DFT results

Formula & Space group & Theory & Result & experiment \\
\hline
Ba2HgO2I2 & C2/m & DFT (LDA) & density 6.70 g/cm³ & - \\
FeTe3I2 & Cmcm & DFT-r2SCAN & density 4.62 g/cm³; energy above competing phases 208 meV/atom; cohesive energy 2.32 eV/atom & - \\
Ba4Mg3(CO3)6(C2O4) & P-1 & PBE0 & density 3.82 g/cm³; energy above competing phases 31 meV/atom & - \\
HgB3O5 & P-1 & DFT-r2SCAN & density 4.66 g/cm³; energy above competing phases 28 meV/atom; cohesive energy 5.85 eV/atom & - \\
rhodium cadmium boride Rh3CdB & Pm-3m & DFT-r2SCAN & density 10.35 g/cm³; cohesive energy 4.95 eV/atom; states at Fermi level 0.82 per eV per atom & - \\
Bi2Sn2Te2S3 & P-3m1 & r2SCAN+rVV10 & density 6.53 g/cm³; energy above competing phases 45 meV/atom; cohesive energy 3.29 eV/atom & - \\
potassium iron oxide K2Fe5O10 & R3 & r2SCAN+U & density 4.39 g/cm³; energy above competing phases 161 meV/atom; states at Fermi level 0.14 per eV per atom & - \\
cesium titanium iodide CsTiI3 & C2/m & r2SCAN+U & density 4.42 g/cm³; energy above competing phases -28 meV/atom & - \\
Y-Au-Sn compound YAuSn & R3m & DFT (LDA) & density 9.62 g/cm³; states at Fermi level 0.09 per eV per atom & - \\
U3Si (triuranium silicide) & Cmcm & DFT-PBE & density 15.72 g/cm³; energy above competing phases 213 meV/atom; cohesive energy 5.88 eV/atom; states at Fermi level 2.64 per eV per atom & U3Si (I4/mcm): density 15.6 g/cm³ \\
magnesium cobalt phosphide MgCo4P & R3m & DFT-r2SCAN & density 6.86 g/cm³; energy above competing phases 190 meV/atom; cohesive energy 4.11 eV/atom; states at Fermi level 0.57 per eV per atom & - \\
monoclinic vanadium dioxide & P21/c & r2SCAN+U & density 4.64 g/cm³; energy above competing phases -17 meV/atom & density 4.65 g/cm³ \\